Calculated properties

## orthorhombic ThSr₂O₄(010) surface (space group Pbam, No. 55)
DFT (r2SCAN) results
H₂ adsorption energy ΔE_ads in the molecular state from r2SCAN: -0.13 eV

## orthorhombic InPr₅As₄(010) surface (space group Cmcm, No. 63)
DFT (r2SCAN) results
H₂ adsorption energy ΔE_ads in the molecular state from r2SCAN: -0.10 eV

## Lu3ScO6 (space group R-3), (21-31) surface
DFT (r2SCAN) results
H₂ adsorption energy ΔE_ads in the molecular state from r2SCAN: -0.23 eV

## trigonal V₄TiMgO₉(1̄012) surface (space group P3̄, No. 147)
DFT (r2SCAN) results
H₂ adsorption energy ΔE_ads in the molecular state from r2SCAN: -0.27 eV

## cubic NbTi₃C₄(100) surface (space group Pm3̄m, No. 221)
DFT (r2SCAN) results
H₂ adsorption energy ΔE_ads in the molecular state from r2SCAN: -0.13 eV

## cubic Ag₂AsF₇(110) surface (space group Fd3̄m, No. 227)
DFT (r2SCAN) results
H₂ adsorption energy ΔE_ads in the molecular state from r2SCAN: -0.33 eV

## Y2BiO2 (space group P-3m1), (01-11) surface
DFT (r2SCAN) results
H₂ adsorption energy ΔE_ads in the molecular state from r2SCAN: -0.09 eV

## tetragonal AlInRh₂(110) surface (space group P4/mmm, No. 123)
DFT (r2SCAN) results
H₂ adsorption energy ΔE_ads in the molecular state from r2SCAN: -0.63 eV

## tetragonal Zn₇Cu₄PdRh₄Ge₂(109) surface (space group P4/mmm, No. 123)
DFT (r2SCAN) results
H₂ adsorption energy ΔE_ads in the molecular state from r2SCAN: -0.29 eV

## trigonal MnBaO₂(011̄2) surface (space group P3₁21, No. 152)
DFT (r2SCAN) results
H₂ adsorption energy ΔE_ads in the molecular state from r2SCAN: -0.09 eV

## forsterite (Mg₂SiO₄), (100) surface
DFT (r2SCAN) results
H₂ adsorption energy ΔE_ads in the molecular state from r2SCAN: -0.18 eV

## Mg3HfTa6O20 (space group P2/c), (010) surface
DFT (r2SCAN) results
H₂ adsorption energy ΔE_ads in the molecular state from r2SCAN: -0.24 eV